compound; case; theory; remark; covered-site surface segregation energy relative to the fifth atomic layer (negative if favorable) [eV]; segregation energy E(threefold top-layer site) − E(atomic layer 5) [eV]; total-energy difference E3 − E5 for segregation from the fifth to the third atomic layer [eV]
H-precovered GaN(000-1); neutral P atom on N's site, 0.75 ML H coverage, 1.05 nm² surface cell; rev-vdW-DF2//r2SCAN+rVV10; r2SCAN+rVV10 missed its lab check; -0.30; -1.87; -0.28